Calculated properties

According to r²SCAN+rVV10 with HSE06 band edges, MoSi2N4 on BiTeI (remark: this method failed a lab check: barrier for holes) has a valence band step from MoSi2N4 to BiTeI of -0.320 eV.
According to r²SCAN+rVV10 with HSE06 band edges, BiTeBr on In2Se3-down (remark: unreliable, as it has next to no gap; this method failed a lab check: barrier for holes) has a valence band step from BiTeBr to In2Se3-down of 1.408 eV.
At the r²SCAN+rVV10 with HSE06 band edges level, PbI2/In2Se3-up bilayer (remark: this method failed a lab check: barrier for holes) shows a valence band step from PbI2 to In2Se3-up of -0.081 eV.
At the r²SCAN+rVV10 with HSE06 band edges level, HfSe3/BiITe bilayer (remark: this method failed a lab check: barrier for holes) shows a valence band step from HfSe3 to BiITe of -0.016 eV.
At the r²SCAN+rVV10 with HSE06 band edges level, BiTeI/MoxW1−xS2 (x = 0.75) bilayer (remark: this method failed a lab check: barrier for holes) shows a valence band step from BiTeI to Mo0.75W0.25S2 of 0.152 eV.
At the r²SCAN+rVV10 with HSE06 band edges level, PdS2/ZrSe2 bilayer (remark: this method failed a lab check: barrier for holes) shows a valence band step from PdS2 to ZrSe2 of 0.231 eV.
According to r²SCAN+rVV10 with HSE06 band edges, BiTeCl on PtO2 (remark: this method failed a lab check: barrier for holes) has a valence band step from BiTeCl to PtO2 of -1.007 eV.
At the r²SCAN+rVV10 with HSE06 band edges level, HfS3/BiOI bilayer (remark: this method failed a lab check: barrier for holes) shows a valence band step from HfS3 to BiOI of -0.223 eV.
According to r²SCAN+rVV10 with HSE06 band edges, HfS2/BiTeI bilayer (remark: this method failed a lab check: barrier for holes) has a valence band step from HfS2 to BiTeI of 0.577 eV.